Computed values

crystal  system  functional  remark  result
CH$_{2}$CH(C)O + O → CHCH(C)O + OH reaction with all species adsorbed on Mo(111)  -  rev-vdW-DF2  not checked against measurements  reaction energy at infinite separation of the adsorbed species 0.22 eV
clean (10$\bar{1}$0) facet of Ru  reaction aniline → NHPh* + H* (by N-H scission), 0.92 nm² cell  rev-vdW-DF2//r²SCAN+rVV10  not checked against measurements; its electronic state is in doubt; r2SCAN+rVV10's magnetism here may be an artefact  reaction energy with the products still adsorbed and the surface annealed, referenced to the separated reactants -3.49 eV